{"formula": "anatase-type TiO2 with a clean exposed (101) plane", "case": "ordered monolayer of the sulfonic acid C12H26O3S (R-SO3H → RSO3* + H*, R = dodecyl, H* on a surface anion), 3.45 molecules per nm², 2 per cell", "xc": "BEEF-vdW on rev-vdW-DF2 geometries", "remark": "this kind of calculation missed its lab check; such changes were mostly too negative", "work function shift relative to the uncoated surface, from the vacuum potential step in the absence of band bending [eV]": -0.46}
{"formula": "bare monoclinic HfO2(-111)", "case": "ordered monolayer of the sulfonic acid C18H38O3S (R-SO3H → RSO3* + H*, R = octadecyl, H* on a surface anion), 4.58 molecules per nm², 2 per cell", "xc": "BEEF-vdW on rev-vdW-DF2 geometries", "remark": "this kind of calculation missed its lab check; such changes were mostly too negative", "work function shift relative to the uncoated surface, from the vacuum potential step in the absence of band bending [eV]": -0.56}
{"formula": "bare Cu(100) surface", "case": "ordered monolayer of the thiol C6H6S (R-SH → RS* + ½ H2, R = phenyl), 3.94 molecules per nm², 2 per cell", "xc": "optB88-vdW on rev-vdW-DF2 geometries", "remark": "this kind of calculation missed its lab check; without the metal adatoms that real thiolates bind; such changes were mostly too negative; noisy by about 0.05 eV", "change in work function after coating (Δφ) [eV]": -1.39}
{"formula": "Si(111), with one H on each top Si atom", "case": "ordered monolayer of the alkyne C6H10 (Si-H* + R-C≡CH → Si-CH=CHR*, R = butyl), 3.13 molecules per nm², 2 per cell", "xc": "rev-vdW-DF2", "remark": "this kind of calculation missed its lab check; such changes were mostly too negative", "work function shift relative to the uncoated surface, from the vacuum potential step in the absence of band bending [eV]": -0.82}
{"formula": "uncoated TiN(100) substrate", "case": "ordered monolayer of the alkyne C6H10 (R-C≡CH → RCC* + ½ H2, R = butyl), 3.74 molecules per nm², 1 per cell", "xc": "optB88-vdW on rev-vdW-DF2 geometries", "remark": "this kind of calculation missed its lab check; such changes were mostly too negative; noisy by about 0.05 eV", "change in work function after coating (Δφ) [eV]": 0.48}
{"formula": "bare wurtzite ZnO(10-10)", "case": "ordered monolayer of the thiol C8H18S (R-SH → RS* + H*, R = octyl, H* on a surface anion), 2.98 molecules per nm², 1 per cell", "xc": "r²SCAN+rVV10 on rev-vdW-DF2 geometries", "remark": "this kind of calculation missed its lab check; such changes were mostly too negative", "work function shift relative to the uncoated surface, from the vacuum potential step in the absence of band bending [eV]": -1.16}
{"formula": "bare Ru(0001) surface", "case": "ordered monolayer of the thiol C4H10S (R-SH → RS* + ½ H2, R = butyl), 3.97 molecules per nm², 1 per cell", "xc": "r²SCAN+rVV10 on rev-vdW-DF2 geometries", "remark": "this kind of calculation missed its lab check; such changes were mostly too negative", "change in work function after coating (Δφ) [eV]": -1.52}
{"formula": "bare Co(0001) surface", "case": "ordered monolayer of the amine C4H11N (R-NH2 → RNH2*, R = butyl), 4.76 molecules per nm², 1 per cell", "xc": "r²SCAN+rVV10 on rev-vdW-DF2 geometries", "remark": "this kind of calculation missed its lab check; such changes were mostly too negative", "change in work function after coating (Δφ) [eV]": -3.06}
{"formula": "bare Mo(110) surface", "case": "ordered monolayer of the phosphonic acid C8H19O3P (R-PO(OH)2 → RPO3* + H2, R = octyl), 4.09 molecules per nm², 2 per cell", "xc": "optB88-vdW on rev-vdW-DF2 geometries", "remark": "this kind of calculation missed its lab check; such changes were mostly too negative; noisy by about 0.05 eV", "change in work function after coating (Δφ) [eV]": -1.28}
{"formula": "(0001) face of α-quartz (SiO2) carrying 9.7 geminal silanol groups per square nanometre", "case": "ordered monolayer of the silanetriol C11H26O4Si (O-H* + R-Si(OH)3 → O-Si(OH)2R* + H2O, R = 11-hydroxyundecyl), 3.25 molecules per nm², 2 per cell", "xc": "optB88-vdW on rev-vdW-DF2 geometries", "remark": "this kind of calculation missed its lab check; such changes were mostly too negative; the silanes aren't cross-linked; includes a rearrangement of the surface", "work function shift relative to the uncoated surface, from the vacuum potential step in the absence of band bending [eV]": -0.45}
{"formula": "bare α-Al2O3(0001)", "case": "ordered monolayer of the sulfonic acid C4H10O3S (R-SO3H → RSO3* + H*, R = butyl, H* on a surface anion), 2.56 molecules per nm², 1 per cell", "xc": "rev-vdW-DF2", "remark": "this kind of calculation missed its lab check; such changes were mostly too negative", "work function shift relative to the uncoated surface, from the vacuum potential step in the absence of band bending [eV]": 0.09}
{"formula": "bare W(110)", "case": "ordered monolayer of the thiol C2H6S (R-SH → RS* + ½ H2, R = ethyl), 4.04 molecules per nm², 2 per cell", "xc": "r²SCAN+rVV10 on rev-vdW-DF2 geometries", "remark": "this kind of calculation missed its lab check; such changes were mostly too negative", "change in work function after coating (Δφ) [eV]": -2.22}
{"formula": "bare Au(111) surface", "case": "ordered monolayer of the thiol C11H24S (R-SH → RS* + ½ H2, R = undecyl), 5.49 molecules per nm², 2 per cell", "xc": "BEEF-vdW on rev-vdW-DF2 geometries", "remark": "this kind of calculation missed its lab check; without the metal adatoms that real thiolates bind; such changes were mostly too negative; without the herringbone reconstruction", "change in work function after coating (Δφ) [eV]": -1.27}
{"formula": "uncoated Cu2O(111) substrate", "case": "ordered monolayer of the amine C10H6F17N (R-NH2 → RNH2*, R = 1H,1H,2H,2H-perfluorodecyl), 2.15 molecules per nm², 2 per cell", "xc": "BEEF-vdW on rev-vdW-DF2 geometries", "remark": "this kind of calculation missed its lab check; such changes were mostly too negative; a non-stoichiometric surface may be more stable; includes a rearrangement of the surface", "work function shift relative to the uncoated surface, from the vacuum potential step in the absence of band bending [eV]": -1.20}
{"formula": "bare m-ZrO2(-111) surface", "case": "ordered monolayer of the carboxylic acid C11H5F17O2 (R-COOH → RCOO* + H*, R = 1H,1H,2H,2H-perfluorodecyl, H* on a surface anion), 3.38 molecules per nm², 3 per cell", "xc": "r²SCAN+rVV10 on rev-vdW-DF2 geometries", "remark": "this kind of calculation missed its lab check; such changes were mostly too negative", "work function shift relative to the uncoated surface, from the vacuum potential step in the absence of band bending [eV]": -0.15}